Q: What does r2SCAN meta-GGA give for orthorhombic ScMgNi (#63)?
A: The density is 3.81 g/cm³, the energy above competing phases is 5 meV/atom, the cohesive energy is 3.78 eV/atom and the states at Fermi level is 0.63 per eV per atom.

As measured, GeSb2Te4 (stable, layered, R-3m) has a density of 6.467 g/cm³ (calculated from lattice parameters).
Q: What does r²SCAN+rVV10 give for GeSb2Te4 (R3m)?
A: The density is 6.30 g/cm³, the energy above competing phases is 15 meV/atom and the cohesive energy is 2.91 eV/atom.

Q: What does r2SCAN meta-GGA give for trigonal InSiTe3 (#162)?
A: The density is 5.32 g/cm³, the energy above competing phases is -18 meV/atom and the cohesive energy is 3.09 eV/atom.

Q: What does r²SCAN+rVV10 give for rhombohedral Al6Ge5 (#167)?
A: The density is 3.97 g/cm³, the energy above competing phases is 47 meV/atom and the cohesive energy is 3.84 eV/atom.

Q: What does r2SCAN meta-GGA give for orthorhombic Mn5Fe5Si6 (#38)?
A: The density is 6.24 g/cm³, the energy above competing phases is 10 meV/atom, the cohesive energy is 4.56 eV/atom and the states at Fermi level is 0.55 per eV per atom.

Task: estimate the r2SCAN meta-GGA result for orthorhombic BaNi5Ge3 (#63).
Answer: density 7.71 g/cm³, energy above competing phases 3 meV/atom, cohesive energy 4.50 eV/atom and states at Fermi level 0.50 per eV per atom

Q: What does r²SCAN+rVV10 give for monoclinic SeOF2 (#4)?
A: The density is 4.08 g/cm³, the energy above competing phases is 78 meV/atom and the cohesive energy is 3.22 eV/atom.

Q: What does r2SCAN meta-GGA give for monoclinic RbPbAsO4 (#11)?
A: The density is 5.25 g/cm³, the energy above competing phases is -2 meV/atom and the cohesive energy is 4.16 eV/atom.